Within PBEsol, tetragonal WIn$_{2}$OF$_{5}$ [I4mm] (at 6 GPa) is found to have a volume of 14.8 Å³ per atom. Within rev-vdW-DF2, W2TiMoSe8 [Pmm2] is found to have a volume of 20.8 Å³ per atom. monoclinic VBr$_{3}$ [C2/m] (spins ferromagnetic) was studied in HSE06+D3(BJ), where its volume equals 26.2 Å³ per atom. orthorhombic Pb$_{2}$Al$_{2}$O$_{5}$ [Immm] was studied in r2SCAN, where its volume equals 20.5 Å³ per atom. tetragonal ZrRuZn$_{5}$ [P4/mmm] was studied in PBEsol, where its volume equals 16.4 Å³ per atom. Within r2SCAN, SiIn [I-4m2] is found to have a volume of 21.2 Å³ per atom. Mg3Hg3Se4Te2 [P3m1] (at 3 GPa) was studied in PBEsol, where its volume equals 27.9 Å³ per atom. Within PET-MAD-S 1.6 (machine-learned potential), trigonal Ga$_{5}$AlN$_{3}$As$_{3}$ [P3m1] is found to have a volume of 16.5 Å³ per atom. rhombohedral Ag$_{3}$TeO$_{3}$F$_{3}$ [R3] was studied in HSE06 (remark: doubtful: it relaxed to a cell whose proportions differ from the given one's by over 8%), where its volume equals 15.4 Å³ per atom. Within r2SCAN+rVV10, MoCo3Si5 [P3m1] is found to have a volume of 13.0 Å³ per atom. Within PET-OMat-S (machine-learned potential), In2TaPO8 [Cmmm] (at 6 GPa) is found to have a volume of 11.1 Å³ per atom. W3GaC2 [P63/mmc] was studied in PBEsol, where its volume equals 12.2 Å³ per atom. Within r2SCAN, monoclinic CoPtIr$_{2}$Ge$_{2}$Si$_{6}$ [Pm] (-2% biaxial strain in the (001) plane) is found to have a volume of 15.1 Å³ per atom. Hf2InN [R-3m] was studied in PET-OMat-S (machine-learned potential), where its volume equals 17.0 Å³ per atom. orthorhombic Fe$_{2}$Au$_{5}$Si [Pbam] was studied in PET-OMat-S (machine-learned potential) (remark: not the ground state), where its volume equals 16.2 Å³ per atom. Within r2SCAN, cubic PbTiSe$_{3}$ [Pm-3m] is found to have a volume of 24.9 Å³ per atom. Within PBEsol, Gd2NiAl4Si2 [I4/mmm] is found to have a volume of 17.8 Å³ per atom. Within HSE06, cubic Mg$_{4}$SiGeO$_{8}$ [F-43m] is found to have a volume of 9.7 Å³ per atom. Y6NbO12 [R-3] was studied in PBEsol, where its volume equals 13.3 Å³ per atom. trigonal Zn$_{4}$S$_{2}$SeTe [P3m1] was studied in PBEsol, where its volume equals 22.1 Å³ per atom. Within OFR2, tetragonal Mn$_{2}$Cu$_{9}$Sb [P4/mmm] (at 1.5 GPa) is found to have a volume of 12.7 Å³ per atom. Within PBEsol, rhombohedral CaLa$_{2}$SiO$_{6}$ [R-3] is found to have a volume of 12.2 Å³ per atom. Within LDA, orthorhombic CoRuAgCu [Pmm2] is found to have a volume of 12.7 Å³ per atom. Within r2SCAN, KMnBiCl6 [P312] (no spin) is found to have a volume of 28.7 Å³ per atom.